crystal  symmetry  system  theory  result
ordered InGa0.5Al0.5O3  P-6m2  neutral missing indium atom, 30-atom cell  r2SCAN  net spin magnetization integrated over the cell 2.999 μ_B; largest atomic spin magnetic moment 0.351 μ_B
brookite TiO2  Pbca  zirconium-for-titanium substitution, 1 in 16  PBE  substitution energy -0.83 eV